DFT results

| compound | symmetry | theory | result | observed |
|---|---|---|---|---|
| ReFeB | Pnma, no. 62 | r2SCAN | ρ_calc 13.56 g cm⁻³; ΔE vs. competing phases 55 meV atom⁻¹; atomisation energy per atom 6.34 eV/atom; total density of states (TDOS) at EF 0.44 per eV per atom | - |
| K2InGaSn4 | P21, no. 4 | AMSET without the carriers' screening of phonons (r²SCAN's bands fitted to HSE06's, with spin-orbit coupling) | S (AMSET, ne = 10¹⁹ cm⁻³, T = 900 K) -301 uV/K; electron POP scattering rate at 900 K (undoped crystal) 15.6 per ps; ratio of POP to total scattering rate for electrons in the pristine crystal at T = 900 K 81 %; n-type electrical conductivity from AMSET at a carrier density of 10¹⁹ cm⁻³ and T = 900 K 623 S/cm | - |
| Bi2Te3 | P-3m1 | vdW-DF-cx | ρ_calc 7.65 g cm⁻³; ΔE vs. competing phases 11 meV atom⁻¹ | Bi2Te3 (rhombohedral, R-3m): density 7.85 g/cm³ |
| GeSbTe3 | Pc, no. 7 | strained cells' levels (r²SCAN, without spin-orbit coupling) | hole deformation potential 1.1 eV | - |